Computed values

Mg2Ni [C2/m] by r²SCAN+rVV10 → theoretical energy band gap 0.00 eV
intermetallic Zr2Ta3Ir [R-3m] by rSCAN (remark: doubtful: it includes the strain energy of another functional's geometry) → formation energy per atom -0.44 eV per atom